Calculated properties

An In atom (bonded to 4 O at 1.99 to 2.14 Å) in amorphous InGaZnO4 of low density (4.75 g/cm³) (defect-free, quenched sample 7) was studied in HSE06 on r2SCAN geometries (remark: such values missed their lab check, which had only other elements; a learned potential made the glass), where its ¹¹⁵In C_Q equals -375 MHz.